Compound & Space group & System & Functional & Remark & Result \\
\hline
HfSiO4 & I41/amd & Er on Hf's site & DD-RSH-CAM & a lower state may be missing; a charge may not be stable; this method missed its lab check; 4f levels left out & transition level above valence band (0/-1) 1.48 eV; transition level below conduction band (0/-1) 7.41 eV \\
RuF₂* + H* → RuF* + HF* on RuAl(110) (Al/Ru termination) & - & - & RPBE//rev-vdW-DF2 & this method puts whole depositions too far uphill & reaction energy (each species adsorbed separately) 0.75 eV \\
interstitial H in amorphous In-Sn-Zn-O with an In:Sn:Zn atomic ratio of 1:1:1 & - & q = +1, O–H configuration, O bonds to Sn/Zn/In of 2.12/2.19/2.19 Å, second-shortest H–O distance 1.99 Å & r²SCAN & a learned potential made the glass; this method's wavenumbers just missed their lab check & harmonic O-H stretch wavenumber 3470 cm-1; O-H bond length 0.979 Å; Bader charge of H 0.62 e \\
amorphous In-Ga-Zn-O (In:Ga:Zn = 2:3:1) & - & Ga atom (bonded to 4 O; to 5 O without the defect; 2.13 Å from the defect) at interstitial H (charge -1; as a hydroxyl; nearest metals Ga at 2.1 Å, Ga at 2.3 Å, In at 2.4 Å, Zn at 2.7 Å and Zn at 3.2 Å) & HSE06 on r²SCAN geometries & such values missed their lab check; a learned potential made the glass; the structure isn't a minimum in HSE06; metals trap two of the electrons, and in HSE06 such forms are almost never as stable as charge +1 & quadrupole coupling C_Q of ⁷¹Ga 24.4 MHz \\
interfacial Ni at coincident Rh(111)/Ti(0001) & - & Rh-site substitution 1.1 Å from the interfacial plane, one impurity atom per 1.00 nm², supercell of 16:13 surface unit cells, 13.9° in-plane rotation, 1.6% and 1.6% strain applied to Ti & r²SCAN & not checked against measurements; an idealized interface, with no sites tried inside the Ti; a lower structure may exist & segregation energy from a substitutional site in bulk Rh (negative if bound) -0.15 eV \\
a shorted capacitor of tetragonal (P4mm) KNbO3 (001) between V(001) electrodes & - & 17 cation planes thick, ending in KO, bcc V strained to fit the film, started as one domain, polarity named as it started, planes counted from the interface that the polarization points away from & r²SCAN+rVV10 & not checked against measurements; the electrode is strained by up to 5.8%; the film split into two opposed domains, so its polarization and field are only means & density of states at the Fermi level in cation plane 13 0.0088 per eV per cation; density of states at the Fermi level in cation plane 14 0.55 per eV per cation; density of states at the Fermi level in cation plane 15 0.0067 per eV per cation; density of states at the Fermi level in cation plane 16 0.55 per eV per cation; density of states at the Fermi level in cation plane 17 0.029 per eV per cation \\
the reactant complex of the gas-phase ligand exchange Pt(CH3)2(CO)2 + AlH3 → PtH(CH3)(CO)2 + AlH2(CH3) & - & singlet & PBE0-D3(BJ)//ωB97X-D3(BJ) & not checked against measurements & enthalpy at 298 K relative to the separated reactants -48.5 kJ/mol \\
HfZrO₄ & Pc, #7 & C-C pair (CO–CO), polar orthorhombic phase, Hf and Zr in alternate (001) planes, charge +1, spin 1/2, on the O site with 2 Hf and 2 Zr at a mean 2.19 Å and the O site with 2 Hf and 2 Zr at a mean 2.19 Å, about C1 symmetry, nucleus: O with 2 Hf at 2.11 to 2.24 Å and 2 Zr at 2.12 to 2.37 Å, 3.5 Å from the atom with the most spin & PBEsol on HSE06 geometries & this charge is never the stable one & isotropic ¹⁷O hyperfine coupling a -9.91 MHz; axial ¹⁷O hyperfine coupling b (A∥ = a + 2b) -3.56 MHz; quadrupole coupling eQVzz/h of ¹⁷O -1.18 MHz; net spin on the atom (in its Voronoi cell) 0.029 electrons \\
amorphous In-Ga-Zn oxide (In:Ga:Zn = 1:4:1) & - & hydroxyl's O at interstitial H (charge +1) & HSE06 ΔSCF on r²SCAN geometries & a learned potential made the glass; without the cell's charged background, about 0.2 eV higher per unit of positive charge; some sites include a lasting rearrangement of the glass & core-level O 1s binding-energy shift (relative to its element's mean in the defect-free film, mean over 32 sites) 1.41 eV; core-level O 1s binding-energy shift (relative to its element's mean in the defect-free film, lowest of 32 sites) 0.57 eV; core-level O 1s binding-energy shift (relative to its element's mean in the defect-free film, highest of 32 sites) 2.21 eV; core-level O 1s binding-energy shift (relative to its element's mean in the defect-free film, mean over the 7 sites where it's bonded to 2 Ga) 1.50 eV; core-level O 1s binding-energy shift (relative to its element's mean in the defect-free film, mean over the 6 sites where it's bonded to 1 Ga and 1 Zn) 1.45 eV; core-level O 1s binding-energy shift (relative to its element's mean in the defect-free film, mean over the 6 sites where it's bonded to 1 In and 1 Ga) 1.36 eV \\
elementary step CH₃C(CH₂)O* + O* → CH₃C(CH)O* + OH* on W(110) & - & - & r²SCAN+rVV10//rev-vdW-DF2 & not checked against measurements & reaction energy (each species adsorbed separately) 0.67 eV \\
MoBr₄(ads) → MoBr₃(ads) + Br(ads) on Si-terminated tetragonal MoSi₂(112), N(CH₃)₂-precovered at 4.0 nm⁻² & - & 1.24 nm² of surface per periodic cell & harmonic transition-state theory on rev-vdW-DF2 & this method missed its lab check on clean surfaces' barriers; the surface itself rearranges; the layer rearranges into a higher form than its reference, and a lower one may exist; the path may rise further; only an estimate, as no saddle converged; may be too fast, as any rise to the separated fragments isn't counted & log10 of the reaction probability per collision from the gas (300 °C, if the layer doesn't block it) -10.7 \\
[WO₄]2- + C₉H₇NO = [WO₃(C₉H₆NO)(OH)]2- (aqueous) & - & ligand, in any protonation state: 8-hydroxyquinolinate & ωB97M-V/SMD//B3LYP-D4 with 12 explicit outer waters & not checked against measurements, and ωB97M-V/SMD's mean absolute error on binding constants is 2.5 log units & log10 of the equilibrium constant at 25 °C 5.1; standard Gibbs energy of reaction at 25 °C -28.9 kJ/mol \\
gaseous CrO2Cl & - & name: chlorodioxochromium & binary-encounter-Bethe (BEB) theory on G0W0 levels//ωB97X-D3(BJ) & not checked against measurements & total electron-impact ionization cross section at 100 eV 9.26 Å²; total electron-impact ionization cross section at 200 eV 7.91 Å²; total electron-impact ionization cross section at 500 eV 4.96 Å²; total electron-impact ionization cross section at 1000 eV 3.09 Å² \\
surface reaction SiCl₃I_ads → SiCl₃_ads + I_ads on CoSi₂(110), Co/Si termination & - & - & harmonic transition-state theory on rev-vdW-DF2 & this method missed its lab check on barriers & log10 of the forward rate constant in s⁻¹ (200 °C) 9.1; log10 of the forward rate constant in s⁻¹ (300 °C) 9.6; log10 of the forward rate constant in s⁻¹ (400 °C) 10.1; log10 of the backward rate constant in s⁻¹ (300 °C, per site at unit coverages) -1.7; log10 of the reaction probability per collision from the gas (300 °C) -1.3 \\
hydroxylated monoclinic HfO2(-111), with 2.3 terminal OH and 2.3 bridging OH per nm² & - & C atom (bonded to 3 H and C; 1.9 Å above the adsorbate-free surface's top heavy atom; one of 7 alike) of intact adsorbed Hf(NEt2)4, coverage 0.57 per nm² & r²SCAN on r²SCAN+rVV10 geometries & at best metastable, as a reacted form is lower & Bader charge of C (ground state) -0.05 e; Bader charge of C (with the core hole, counting its charge) -1.09 e; adsorbate's gain of Bader electrons with the core hole (which overstates the charge transfer) 0.09; range of the initial-state C 1s shifts over the like atoms (highest less lowest) 0.36 eV \\
gas-phase ligand-exchange reaction RhHF₅ + SiH₄ → RhH₂F₄ + SiH₃F & - & - & ωB97X-D3(BJ) & a species has a lower, rearranged form; a species is a high-lying quartet, not what would really form & reaction entropy at 298 K and 1 bar 21.7 J/(mol K); zero-point contribution to the reaction enthalpy -11.6 kJ/mol \\